orthorhombic MoS8TiW2 (#25), neutral S vacancy (next to 2 Ti and 1 W), supercell size: 24 atoms by HSE06+D3(BJ) (remark: doubtful: the average over energy may be far from the value at the Fermi level itself, and can even change the other way) → DOS within ~0.4 eV of E_F 0.090 states/eV per atom
triclinic CrFe8Ge3 (#2), middle one of the dopant pairs by PBEsol → DOS within ~0.4 eV of E_F 0.948 states/eV per atom, spin polarization ratio near the Fermi energy -13.02 %, net spin magnetic moment per cell 32.21 μ_B, highest spin magnetic moment among all atomic sites 2.117 μ_B
Heusler Fe2MnSi, Zn incorporated on the Mn sublattice, dopant: Zn, 25% by WC → DOS within ~0.4 eV of E_F 0.700 states/eV per atom, spin polarization ratio near the Fermi energy 62.01 %, net spin magnetic moment per cell 7.009 μ_B, highest spin magnetic moment among all atomic sites 2.174 μ_B
Hf10PtSb5 (C2) by r2SCAN → DOS within ~0.4 eV of E_F 0.584 states/eV per atom
CaMnAsH (P4/nmm) by SOGGA → DOS within ~0.4 eV of E_F 0.639 states/eV per atom, spin polarization ratio near the Fermi energy -3.37 %, highest spin magnetic moment among all atomic sites 3.245 μ_B
trigonal HfMoN (#156) by LDA → DOS within ~0.4 eV of E_F 0.360 states/eV per atom
tetragonal Pd2Zr (#139), neutral Zr antisite on the Pd site, supercell size: 27 atoms by r2SCAN → DOS within ~0.4 eV of E_F 0.512 states/eV per atom
monoclinic Al11RuY (#12), Sc incorporated on the Y sublattice, site fraction 1/4 by r²SCAN+SOC → DOS within ~0.4 eV of E_F 0.398 states/eV per atom
rhombohedral Pd2PtSc4Zn (#166), Lu incorporated on the Sc sublattice (14-fold site), site fraction 1/16 by PBEsol → DOS within ~0.4 eV of E_F 0.734 states/eV per atom
monoclinic Sn4Ti6Zr (#12), Sb incorporated on the Sn sublattice (12-fold site), site fraction 1/12 by r2SCAN → DOS within ~0.4 eV of E_F 0.959 states/eV per atom
trigonal GePd3Pt3Si2 (#143), neutral O interstitial defect, supercell size: 27 atoms by r2SCAN → DOS within ~0.4 eV of E_F 0.284 states/eV per atom
Mg3Ru (I4/mmm), neutral Mg vacancy (site 3 of 3), 32-atom cell by PBEsol → DOS within ~0.4 eV of E_F 0.576 states/eV per atom